{"compound": "hexafluoroacetylacetone (enol) adsorbed on Si(111), with one CH3 on each top Si atom", "system": "0.87 intact molecules per nm²", "method": "r²SCAN+rVV10", "shortest nonbonded distance from adsorbate F to surface H [Å]": 2.63}